DFT results

Formula & Case & Method & Remark & Result \\
\hline
F-43m phase of GaSb with C-for-Sb substitution at 6.25% of the Sb positions (doping level 1.1×10²¹ cm⁻³) & regular array of uncharged dopant atoms, r2SCAN+rVV10-optimized cell of the undoped host, spin-orbit effects omitted & LAK on r2SCAN geometries & not checked against measurements & L-valley energy relative to the conduction band minimum in the undoped host 0.132 eV; change from undoped to doped in the band-edge-referenced energy of the L conduction valley 0.377 eV; CBM-referenced energy of the pristine host's conduction valley at 0.81 of the Γ→X path 0.467 eV; shift in CB valley position relative to E$_C$ after doping, at 0.81 of the distance from the zone center to X 0.446 eV \\
F-43m phase of ZnTe with Cu-for-Zn substitution at 6.25% of the Zn positions (doping level 1.1×10²¹ cm⁻³) & regular array of uncharged dopant atoms, r2SCAN+rVV10-optimized cell of the undoped host, spin-orbit effects omitted & r2SCAN meta-GGA & not checked against measurements & L-valley energy relative to the conduction band minimum in the undoped host 0.355 eV; change from undoped to doped in the band-edge-referenced energy of the L conduction valley -0.002 eV \\
carbon-doped GaSb (F-43m) with a dopant concentration of 2.7×10²⁰ atoms/cm³ (1.56% of the antimony replaced) & regular array of uncharged dopant atoms, r2SCAN+rVV10-optimized cell of the undoped host, spin-orbit effects omitted & LAK on r2SCAN geometries & not checked against measurements & L-valley energy relative to the conduction band minimum in the undoped host 0.129 eV; change from undoped to doped in the band-edge-referenced energy of the L conduction valley 0.076 eV; CBM-referenced energy of the pristine host's conduction valley at 0.81 of the Γ→X path 0.464 eV; shift in CB valley position relative to E$_C$ after doping, at 0.81 of the distance from the zone center to X 0.117 eV \\
GaAs (F-43m) with Sn on 6.25% of the As sites (1.4×10²¹ cm⁻³) & periodic array of neutral dopants, at the undoped r2SCAN lattice, no spin-orbit coupling & HSE06 on r2SCAN geometries & not checked against measurements & L-valley energy relative to the conduction band minimum in the undoped host 0.414 eV; change from undoped to doped in the band-edge-referenced energy of the L conduction valley -0.047 eV \\
ZnTe (F-43m) with Na on 6.25% of the Zn sites (1.1×10²¹ cm⁻³) & periodic array of neutral dopants, at the undoped r2SCAN+rVV10 lattice, no spin-orbit coupling & TASK on r2SCAN geometries & not checked against measurements & L-valley energy relative to the conduction band minimum in the undoped host 0.263 eV; change from undoped to doped in the band-edge-referenced energy of the L conduction valley -0.014 eV \\
ZnTe (F-43m) with Br on 3.12% of the Te sites (5.6×10²⁰ cm⁻³) & periodic array of neutral dopants, at the undoped r2SCAN+rVV10 lattice, no spin-orbit coupling & TASK on r2SCAN geometries & not checked against measurements & L-valley energy relative to the conduction band minimum in the undoped host 0.259 eV; change from undoped to doped in the band-edge-referenced energy of the L conduction valley 0.200 eV \\
chlorine-doped GaAs (F-43m) with a dopant concentration of 6.9×10²⁰ atoms/cm³ (3.12% of the arsenic replaced) & ordered uncharged dopants of point symmetry mm2, r2SCAN-optimized lattice of the undoped material, spin-orbit effects ignored & LAK on r2SCAN geometries & not checked against measurements & L-valley energy relative to the conduction band minimum in the undoped host 0.269 eV; change from undoped to doped in the band-edge-referenced energy of the L conduction valley -0.075 eV \\
GaSb (F-43m) with Zn on 3.12% of the Ga sites (5.5×10²⁰ cm⁻³) & periodic array of neutral dopants, at the undoped r2SCAN+rVV10 lattice, no spin-orbit coupling & LAK on r2SCAN geometries & not checked against measurements & L-valley energy relative to the conduction band minimum in the undoped host 0.126 eV; change from undoped to doped in the band-edge-referenced energy of the L conduction valley -0.013 eV; CBM-referenced energy of the pristine host's conduction valley at 0.81 of the Γ→X path 0.455 eV; shift in CB valley position relative to E$_C$ after doping, at 0.81 of the distance from the zone center to X -0.015 eV \\